Formula & Case & Theory & Remark & Co-adsorption energy of both molecules before reaction (negative if bound) [eV] & Reaction energy (from the separated reactants to the separated products) [eV] & Reaction energy (from the separated reactants to the separated products, at the best site found) [eV] & Reaction energy (from the separated reactants to the adsorbed products, before desorption) [eV] & Desorption energy of both gaseous products [eV] \\
\hline
α-cristobalite SiO$_2$(101) with a single-silanol surface concentration of 4.9 × 10¹⁴ cm⁻² & reaction O-H* + Si(OEt)4 + H2O → O-Si(OEt)3* + EtOH + H2O (first ligand exchange), simulation cell of area 1.63 nm² & r2SCAN+rVV10 & not checked against measurements & -2.15 & -0.85 & -1.07 & -2.01 & 1.16 \\